First-principles data

Within r2SCAN meta-GGA, SrAlNbO5 in C2/c is found to have a shear modulus of 61.3 GPa, a tensile modulus of 158 GPa, a Poisson ratio of 0.29, a mass per unit volume of 4.49 g/cm3, a modulus of hydrostatic compression of 118 GPa and a Ranganathan–Ostoja-Starzewski anisotropy index of 2.2.